First-principles data

[r²SCAN+rVV10] YAu4P2F in Pmmn, no. 59: mass per unit volume = 9.49 g/cm³, E_compound − E_competing phases = 239 meV per atom, cohesive energy of the solid = 4.32 eV/atom, DOS at EF = 0.08 per eV per atom
[r²SCAN] Sr4ScHO5 in R-3m, no. 166: mass per unit volume = 4.45 g/cm³, cohesive energy of the solid = 5.32 eV/atom
[r²SCAN] BaCo4Pt2 in P-3: mass per unit volume = 10.32 g/cm³, E_compound − E_competing phases = 97 meV per atom, cohesive energy of the solid = 4.89 eV/atom, DOS at EF = 0.53 per eV per atom
[r²SCAN] Ta2FeB2 in P4/mbm, no. 127: mass per unit volume = 12.96 g/cm³, E_compound − E_competing phases = -10 meV per atom, cohesive energy of the solid = 7.31 eV/atom, DOS at EF = 0.33 per eV per atom
[r²SCAN] Cu8Mg3O16 in P-4, no. 81: mass per unit volume = 5.06 g/cm³, E_compound − E_competing phases = 143 meV per atom, cohesive energy of the solid = 4.01 eV/atom, DOS at EF = 0.44 per eV per atom
[r²SCAN+rVV10] PbZr3O2 in Pc, no. 7: mass per unit volume = 8.23 g/cm³, E_compound − E_competing phases = 93 meV per atom, cohesive energy of the solid = 6.48 eV/atom, DOS at EF = 0.27 per eV per atom
[r²SCAN+U] Fe2WO6 in R3m: mass per unit volume = 5.24 g/cm³, E_compound − E_competing phases = 147 meV per atom
[r²SCAN] ZnBe(SeO4)2 in P-4, no. 81: mass per unit volume = 3.43 g/cm³, E_compound − E_competing phases = 26 meV per atom, cohesive energy of the solid = 3.96 eV/atom
[r²SCAN] ScRhB in Pbam, no. 55: mass per unit volume = 6.82 g/cm³, E_compound − E_competing phases = 102 meV per atom, cohesive energy of the solid = 6.06 eV/atom, DOS at EF = 0.34 per eV per atom
[r²SCAN] ThSe2 in P-62m: mass per unit volume = 8.43 g/cm³, E_compound − E_competing phases = 19 meV per atom, cohesive energy of the solid = 5.68 eV/atom; vs experiment: ThSe2 (PbCl2 type, Pnma): density 8.5 g/cm³ (X-ray density, X-ray diffraction)
[r²SCAN+U] Ca3ZnCoO6 in R-3c, no. 167: mass per unit volume = 4.53 g/cm³, E_compound − E_competing phases = 3 meV per atom
[r²SCAN+U] K2Co(SeO3)2 in C2/m: mass per unit volume = 3.47 g/cm³, E_compound − E_competing phases = 116 meV per atom
[r²SCAN] BaCaSn2Sb4 in P21/m, no. 11: mass per unit volume = 5.58 g/cm³, E_compound − E_competing phases = 43 meV per atom, cohesive energy of the solid = 3.19 eV/atom, DOS at EF = 0.13 per eV per atom
[r²SCAN+rVV10] Fe2PdSb6 in P21212, no. 18: mass per unit volume = 8.21 g/cm³, cohesive energy of the solid = 3.54 eV/atom, DOS at EF = 0.22 per eV per atom
[r²SCAN] AuGa2 in Fm-3m: mass per unit volume = 9.84 g/cm³, E_compound − E_competing phases = -77 meV per atom, cohesive energy of the solid = 3.24 eV/atom, DOS at EF = 0.28 per eV per atom
[r²SCAN+rVV10] ZnAu3GaSe4 in P21, no. 4: mass per unit volume = 8.02 g/cm³, E_compound − E_competing phases = 74 meV per atom, cohesive energy of the solid = 3.34 eV/atom
[r²SCAN] ilmenite-type CoMnO3: mass per unit volume = 5.67 g/cm³, E_compound − E_competing phases = -5 meV per atom, cohesive energy of the solid = 5.02 eV/atom
[r²SCAN] Tl2MoO6 in C2/c: mass per unit volume = 8.20 g/cm³, E_compound − E_competing phases = 5 meV per atom, cohesive energy of the solid = 4.34 eV/atom
[optB86b-vdW] Zn2InAlSeS4 in R3m, no. 160: mass per unit volume = 4.19 g/cm³, E_compound − E_competing phases = 97 meV per atom
[r²SCAN+rVV10] Sc2Ge2SeF13 in P-1: mass per unit volume = 3.64 g/cm³, E_compound − E_competing phases = 63 meV per atom, cohesive energy of the solid = 4.87 eV/atom
[r²SCAN] NaLa2Ta3O11 in Pn-3: mass per unit volume = 7.61 g/cm³, E_compound − E_competing phases = 104 meV per atom, cohesive energy of the solid = 7.00 eV/atom
[r²SCAN] Co3Ni4 in I4/mmm, no. 139: mass per unit volume = 9.21 g/cm³, E_compound − E_competing phases = 9 meV per atom, cohesive energy of the solid = 4.70 eV/atom, DOS at EF = 0.69 per eV per atom
[r²SCAN] Fe6Al2C in I4/mmm, no. 139: mass per unit volume = 6.48 g/cm³, cohesive energy of the solid = 4.81 eV/atom, DOS at EF = 0.788 per eV per atom
[r²SCAN+U] Na2Mn3SiO6 in P-31m, no. 162: mass per unit volume = 4.22 g/cm³, E_compound − E_competing phases = 214 meV per atom